Computed values

Task: estimate the r2SCAN+rVV10 result for the etch step (*AsH)(*Cl)InCl2 → the surface without it + InCl3(g) (InCl3 leaving; once the site has reacted with 3 HCl) on bare InAs(110) (1.57 nm² cell) (remark: not checked against measurements; it's only for a move to another site; the saddle may be that of another motion).
Answer: activation energy Ea 0.66 eV, Ea,rev (from the adsorbed products) 0.66 eV and overall activation energy with desorption included, taken as the largest climb from any state to a later one 1.86 eV

Q: What does rev-vdW-DF2//r2SCAN+rVV10 give for the reaction Ge-H* + ZnEt2 → Ge-ZnEt* + C2H6 (ligand exchange on a hydrogen-ended surface) on Ge(111), with one H on each top Ge atom (surface supercell of 1.25 nm²) (remark: not checked against measurements)?
A: The activation barrier relative to the adsorbed state is 1.01 eV, the ΔETS with reactants at infinite separation as reference is 0.65 eV, the activation energy of the reverse reaction starting from the adsorbed products is 2.05 eV and the overall reaction barrier, maximum energy rise from any state to a subsequent state, including product desorption is 1.01 eV.

Task: estimate the PBE0-D3(BJ) on r2SCAN+rVV10 geometries result for the reaction Hf-O + H2 → Hf-H + H-O of one molecule with one Hf-O bond in La2Hf2O7 (amorphous) (one scissile bond (1.98 Å, chosen for a low TS), attacked Hf center bound to 6 O, leaving-group O to 1 Hf and 2 La at 106° and 128° to the scissile bond) (remark: barely checked against measurements; a learned potential made the glass; other bonds change too; probably about 0.2 eV too low, to judge by coupled cluster on molecules; the search is unsure in glasses with a metal; the attacked bond doesn't fully break).
Answer: E_act with respect to the molecule's most favorable state next to the bond 0.55 eV

Q: What does r2SCAN+rVV10 give for the reaction Al-N-H* + AlMe3 → Al-N-AlMe2* + CH4 (next cycle's ligand exchange; following N-H* + AlMe3 → N-AlMe2* + CH4 and then N-AlMe2* + NH3 → N-AlMe(NH2)* + CH4 and then N-AlMe(NH2)* + NH3 → N-Al(NH2)2* + CH4; the grafted Al is bonded to one N and two NH2 of the surface) on β-Si3N4(0001) terminated with 6.0 NH2 and 6.0 NH groups per nm² (simulation cell of area 1.50 nm²) (remark: this method missed its lab check on barriers; other bonds change too)?
A: The energy barrier relative to the adsorbed reactants is 1.10 eV, the saddle-point energy relative to the reactant asymptote is -0.70 eV and the Ea,rev (from adsorbed products) is 1.80 eV.

Task: estimate the r2SCAN+rVV10 result for the reaction H* + H* → H2(g) (recombinative desorption) at two neighbouring rebonded atoms at a step's foot (Si-H and Ge-H) on otherwise Cl-covered Si(001)-2×1 with rebonded SB steps (4.73 nm² cell) (remark: this method missed its lab check on barriers).
Answer: reaction barrier 2.00 eV, activation energy of the reverse reaction starting from the adsorbed products 0.03 eV and overall reaction barrier, maximum energy rise from any state to a subsequent state, including product desorption 2.02 eV

Task: estimate the HSE06-D3(BJ)//r2SCAN+rVV10 result for the reaction O-SiHMe(OEt)* + O3 → O-SiMe(OEt)(OOOH)* (oxidant's insertion; following O-H* + SiHMe(OEt)2 → O-SiHMe(OEt)* + EtOH; the grafted Si is bonded to one O of the surface) on α-cristobalite SiO2(101) with 4.9 single Si-OH groups per nm² (surface supercell of 1.63 nm²) (remark: not checked against measurements; one determinant describes ozone poorly).
Answer: activation barrier relative to the adsorbed state 0.37 eV, ΔETS with reactants at infinite separation as reference 0.17 eV, reverse barrier 4.01 eV and overall energy barrier (largest rise from any state to a later one) 0.37 eV

Q: What does rev-vdW-DF2//r2SCAN+rVV10 give for the etch step CF4(g) → CF3 (near the surface, with no covalent bond to it) + F (on 1 Cu), with the surface's Cu-Cu and Cu-Cu formed (CF4 breaking its C-F bond) on bare Cu2O(111) (1.24 nm² cell) (remark: not checked against measurements; the surface is metastable, as it has a lower form)?
A: The activation barrier relative to the adsorbed reactants is 1.52 eV, the saddle-point energy relative to the separated-reactant asymptote is 1.37 eV, the reverse barrier is -0.09 eV and the overall energy barrier (largest rise from any state to a later one) is 1.61 eV.

Task: estimate the ωB97M-V//r2SCAN+rVV10 result for the etch step COF2(g) → COF (on 1 S) + F (on 1 Zn) (COF2 breaking its C-F bond) on bare zinc-blende ZnS(110) (1.22 nm² cell) (remark: not checked against measurements; a lower path may exist).
Answer: activation barrier relative to the adsorbed state 1.19 eV, saddle-point energy relative to the separated reactants 0.63 eV, reverse barrier 0.57 eV and overall barrier (largest rise from any state to a later one) 1.19 eV